DFT results

With r2SCAN+U, we obtain for Rb2CoPu3O12 (P-1) a per-atom electron population of the occupied Pu(5f) states of 4.8, an occupied Pu 5f band center relative to the valence band maximum of -1.83 eV, a per-atom electron population of the occupied O(2p) states of 4.5 and an occupied O 2p band center relative to the valence band maximum of -2.68 eV.
Calculations on Zn2Pt9Ti (P4/mmm) with r²SCAN yield a per-atom electron population of the occupied Ti(3d) states of 2.8, a Ti 3d-band center vs. EF (occupied states) of -2.98 eV, a per-atom electron population of the occupied Pt(5d) states of 9.0, a Pt 5d-band center vs. EF (occupied states) of -3.50 eV, a per-atom electron population of the occupied Zn(3d) states of 10 and a Zn 3d-band center vs. EF (occupied states) of -7.04 eV.
Calculations on SnIrHf6 (R-3) with r²SCAN yield a per-atom electron population of the occupied Hf(5d) states of 3.1, a Hf 5d-band center vs. EF (occupied states) of -1.94 eV, a per-atom electron population of the occupied Ir(5d) states of 7.8, an Ir 5d-band center vs. EF (occupied states) of -3.43 eV, a per-atom electron population of the occupied Sn(5s) states of 1.2 and a Sn 5s-band center vs. EF (occupied states) of -8.39 eV.
Calculations on Ga3Ru2Y3 (Cmcm) with r²SCAN yield a per-atom electron population of the occupied Y(4d) states of 2.0, an Y 4d-band center vs. EF (occupied states) of -2.07 eV, a per-atom electron population of the occupied Ru(4d) states of 7.5, a Ru 4d-band center vs. EF (occupied states) of -1.95 eV, a per-atom electron population of the occupied Ga(4s) states of 1.1 and a Ga 4s-band center vs. EF (occupied states) of -6.69 eV.
With r²SCAN, we obtain for SnPd4Ca2Ge3 (P-4m2) a per-atom electron population of the occupied Ge(4s) states of 1.5, a Ge 4s-band center vs. EF (occupied states) of -8.83 eV, a per-atom electron population of the occupied Ge(4p) states of 3.1 and a Ge 4p-band center vs. EF (occupied states) of -3.20 eV.
Calculations on GaPd7P2 (I4/mmm) with r²SCAN yield a per-atom electron population of the occupied P(3p) states of 3.5 and a P 3p-band center vs. EF (occupied states) of -5.47 eV.
Calculations on Ga5RuCa (P4/mmm) with r²SCAN yield a per-atom electron population of the occupied Ru(4d) states of 7.6, a Ru 4d-band center vs. EF (occupied states) of -2.30 eV, a per-atom electron population of the occupied Ga(4s) states of 1.2, a Ga 4s-band center vs. EF (occupied states) of -6.15 eV, a per-atom electron population of the occupied Ga(4p) states of 2.0 and a Ga 4p-band center vs. EF (occupied states) of -3.15 eV.
With r2SCAN+rVV10, we obtain for Bi2In6Pd (P-62m) a per-atom electron population of the occupied Pd(4d) states of 9.3, a Pd 4d-band center vs. EF (occupied states) of -3.52 eV, a per-atom electron population of the occupied In(5s) states of 1.3, an In 5s-band center vs. EF (occupied states) of -4.74 eV, a per-atom electron population of the occupied In(5p) states of 1.7 and a per-atom electron population of the occupied Bi(6s) states of 1.7.
With r²SCAN, we obtain for Ti2P (I4/mmm) a per-atom electron population of the occupied Ti(3d) states of 3.1, a Ti 3d-band center vs. EF (occupied states) of -1.86 eV, a per-atom electron population of the occupied P(3p) states of 3.9 and a P 3p-band center vs. EF (occupied states) of -4.38 eV.
With r²SCAN, we obtain for AuYb (Pnma) a per-atom electron population of the occupied Yb(5d) states of 1.8, an Yb 5d-band center vs. EF (occupied states) of -3.06 eV, a per-atom electron population of the occupied Yb(4f) states of 13.8, an Yb 4f-band center vs. EF (occupied states) of -0.30 eV, a per-atom electron population of the occupied Au(5d) states of 9.6 and an Au 5d-band center vs. EF (occupied states) of -5.04 eV.
Calculations on In2Ir3S2 (R-3m) with r²SCAN yield a per-atom electron population of the occupied Ir(5d) states of 7.9, an Ir 5d-band center vs. EF (occupied states) of -2.79 eV, a per-atom electron population of the occupied In(5s) states of 1.2, an In 5s-band center vs. EF (occupied states) of -5.91 eV, a per-atom electron population of the occupied In(5p) states of 1.8 and an In 5p-band center vs. EF (occupied states) of -3.92 eV.
Calculations on MoAgRbO4 (P21/m) with r²SCAN yield a per-atom electron population of the occupied Rb(4p) states of 6.0, an occupied Rb 4p band center relative to the valence band maximum of -9.44 eV, a per-atom electron population of the occupied Ag(4d) states of 9.8, an occupied Ag 4d band center relative to the valence band maximum of -1.63 eV, a per-atom electron population of the occupied Mo(4d) states of 3.5 and an occupied Mo 4d band center relative to the valence band maximum of -4.50 eV.
Calculations on TlCsCO3 (C2/m) with r²SCAN yield a per-atom electron population of the occupied C(2p) states of 1.4, an occupied C 2p band center relative to the valence band maximum of -5.66 eV, a per-atom electron population of the occupied O(2p) states of 4.8 and an occupied O 2p band center relative to the valence band maximum of -2.89 eV.
Calculations on Co2Y3Ge4 (C2/m) with r²SCAN yield a per-atom electron population of the occupied Ge(4p) states of 3.1 and a Ge 4p-band center vs. EF (occupied states) of -2.92 eV.
Calculations on PdHg2F4 (Immm) with r2SCAN+rVV10 yield a per-atom electron population of the occupied Hg(5d) states of 9.9, an occupied Hg 5d band center relative to the valence band maximum of -5.10 eV, a per-atom electron population of the occupied Pd(4d) states of 8.4, an occupied Pd 4d band center relative to the valence band maximum of -1.52 eV, a per-atom electron population of the occupied F(2p) states of 5.6 and an occupied F 2p band center relative to the valence band maximum of -4.39 eV.
Calculations on Co2TbB2 (I4/mmm) with r²SCAN yield a per-atom electron population of the occupied Tb(5d) states of 2.1, a Tb 5d-band center vs. EF (occupied states) of -3.28 eV, a per-atom electron population of the occupied Co(3d) states of 7.8, a Co 3d-band center vs. EF (occupied states) of -2.42 eV, a per-atom electron population of the occupied B(2p) states of 2.5 and a B 2p-band center vs. EF (occupied states) of -3.53 eV.
With r²SCAN, we obtain for Pt9FeHf2 (P4/mmm) a per-atom electron population of the occupied Hf(5d) states of 2.9, a Hf 5d-band center vs. EF (occupied states) of -4.00 eV, a per-atom electron population of the occupied Fe(3d) states of 6.3, a Fe 3d-band center vs. EF (occupied states) of -4.44 eV, a per-atom electron population of the occupied Pt(5d) states of 9.0 and a Pt 5d-band center vs. EF (occupied states) of -3.71 eV.
With r²SCAN, we obtain for KVO2(IO3)2·H2O (P212121) a per-atom electron population of the occupied K(3p) states of 6.0, an occupied K 3p band center relative to the valence band maximum of -10.72 eV, a per-atom electron population of the occupied V(3d) states of 3.0, an occupied V 3d band center relative to the valence band maximum of -2.70 eV, a per-atom electron population of the occupied H(1s) states of 0.4 and an occupied H 1s band center relative to the valence band maximum of -6.67 eV.
With r²SCAN, we obtain for GdY2Cu3In3 (Amm2) a per-atom electron population of the occupied Gd(5d) states of 2.3, a Gd 5d-band center vs. EF (occupied states) of -2.10 eV, a per-atom electron population of the occupied Gd(4f) states of 7.0, a Gd 4f-band center vs. EF (occupied states) of -5.41 eV, a per-atom electron population of the occupied Y(4d) states of 2.1 and an Y 4d-band center vs. EF (occupied states) of -2.07 eV.
Calculations on ZnCuPtPd (F-43m) with r²SCAN yield a per-atom electron population of the occupied Pd(4d) states of 9.5, a Pd 4d-band center vs. EF (occupied states) of -3.03 eV, a per-atom electron population of the occupied Pt(5d) states of 9.3, a Pt 5d-band center vs. EF (occupied states) of -3.16 eV, a per-atom electron population of the occupied Cu(3d) states of 9.8 and a Cu 3d-band center vs. EF (occupied states) of -2.37 eV.
Calculations on Pt9In2Sb (P4/mmm) with r²SCAN yield a per-atom electron population of the occupied Sb(5s) states of 1.7, a Sb 5s-band center vs. EF (occupied states) of -10.20 eV, a per-atom electron population of the occupied Sb(5p) states of 2.9 and a Sb 5p-band center vs. EF (occupied states) of -5.96 eV.
With r2SCAN+rVV10, we obtain for C8H8Br2Pt (P21/c) a per-atom electron population of the occupied Pt(5d) states of 8.4, an occupied Pt 5d band center relative to the valence band maximum of -2.69 eV, a per-atom electron population of the occupied C(2p) states of 3.1, a per-atom electron population of the occupied H(1s) states of 0.7, an occupied H 1s band center relative to the valence band maximum of -5.86 eV and a per-atom electron population of the occupied Br(4p) states of 5.4.
With r²SCAN, we obtain for Sr8In2Sn (C2/m) a per-atom electron population of the occupied Sn(5p) states of 4.3 and a Sn 5p-band center vs. EF (occupied states) of -1.62 eV.
With r²SCAN, we obtain for ZnPd3Sb (P21/m) a per-atom electron population of the occupied Pd(4d) states of 9.4, a Pd 4d-band center vs. EF (occupied states) of -3.16 eV, a per-atom electron population of the occupied Zn(3d) states of 10, a Zn 3d-band center vs. EF (occupied states) of -7.57 eV, a per-atom electron population of the occupied Sb(5s) states of 1.6 and a Sb 5s-band center vs. EF (occupied states) of -10.16 eV.
With r2SCAN+U, we obtain for Ba2CrTaO6 (Fm-3m) a per-atom electron population of the occupied O(2p) states of 5.1 and an occupied O 2p band center relative to the valence band maximum of -2.71 eV.
With r2SCAN+rVV10, we obtain for C17H10F6N2NiOS2 (P-1) a per-atom electron population of the occupied F(2p) states of 5.1 and an occupied F 2p band center relative to the valence band maximum of -6.52 eV.
With r2SCAN+rVV10, we obtain for C17H14ClNO5 (P-1) a per-atom electron population of the occupied N(2p) states of 3.9, an occupied N 2p band center relative to the valence band maximum of -5.80 eV, a per-atom electron population of the occupied Cl(3p) states of 5.1 and an occupied Cl 3p band center relative to the valence band maximum of -3.02 eV.
With r²SCAN, we obtain for NpY2N4 (Pbam) a per-atom electron population of the occupied N(2p) states of 3.9 and an occupied N 2p band center relative to the valence band maximum of -2.41 eV.
With r²SCAN, we obtain for HfPdF6 (R-3) a per-atom electron population of the occupied Pd(4d) states of 8.2, an occupied Pd 4d band center relative to the valence band maximum of -1.22 eV, a per-atom electron population of the occupied Hf(5d) states of 1.4, an occupied Hf 5d band center relative to the valence band maximum of -4.39 eV, a per-atom electron population of the occupied F(2p) states of 5.6 and an occupied F 2p band center relative to the valence band maximum of -3.47 eV.
Calculations on YbPd3B (Pm-3m) with r²SCAN yield a per-atom electron population of the occupied B(2p) states of 2.5 and a B 2p-band center vs. EF (occupied states) of -4.42 eV.
With r²SCAN, we obtain for NbZrB4 (P6/mmm) a per-atom electron population of the occupied Zr(4d) states of 3.0, a Zr 4d-band center vs. EF (occupied states) of -4.14 eV, a per-atom electron population of the occupied Nb(4d) states of 4.1, a Nb 4d-band center vs. EF (occupied states) of -4.48 eV, a per-atom electron population of the occupied B(2p) states of 2.5 and a B 2p-band center vs. EF (occupied states) of -5.67 eV.
With r2SCAN+rVV10, we obtain for Tl2Rb3I5 (C2/m) a per-atom electron population of the occupied Rb(4p) states of 6.0, an occupied Rb 4p band center relative to the valence band maximum of -9.96 eV, a per-atom electron population of the occupied Tl(6s) states of 2.0, an occupied Tl 6s band center relative to the valence band maximum of -3.74 eV, a per-atom electron population of the occupied Tl(6p) states of 0.9 and a per-atom electron population of the occupied I(5p) states of 5.5.